Computed values

crystal; space group; system; functional; remark; result; expt.
Hf2W5N7; C2/m; on the lattice of Hf2Nb5N7; PBE; -; "average nearest-neighbor distance 2.199 angstrom; average W-site bond length (6 nearest neighbors) 2.236 angstrom"; -
BiScSe2Te; -; freestanding sheet; r2SCAN; -; calculated band gap E_g 1.04 eV; -
hcp Ta; P63/mmc; -; PBE; -; "crystallographic density D_x 16.04 g/cm³; average nearest-neighbor distance 2.901 angstrom; a 2.901 angstrom; unit cell dimension c 5.141 angstrom; average Ta-site bond length (12 nearest neighbors) 2.984 angstrom"; Ta (cubic, Im-3m): density 16.6 g/cm³
ordered Hf0.5Ti0.5O2; Pc; uniaxially strained by -1% along [100]; MACE-MPA-0+D3(BJ) (machine-learned potential); -; "strain energy 0.935 meV atom⁻¹; stress along the uniaxial loading direction (positive for tension) -2.739 GPa"; -
CoPS3; C2/m; -; rev-vdW-DF2; -; cell volume per atom 17.3 Å³/atom; -
HfTaN; Pm; Pm order with 50% unlike pairs; PBEsol; -; formation enthalpy -1.24 eV atom⁻¹; -
SiTa; I-4m2; -; LDA; -; cell volume per atom 16.1 Å³/atom; -
rock-salt SnTe; Fm-3m; at 1.5 GPa; HSE06; doubtful: the step to a band edge, which was taken from another method's bands, may not hold here; calculated band gap E_g 0.00 eV; SnTe (Fm-3m) at ambient pressure: band gap 0.18 eV